Computed values

## CsCl-type CsH [Pm-3m], (110) surface, 10.9 Å film
DFT-PBE results
IP: 2.87 eV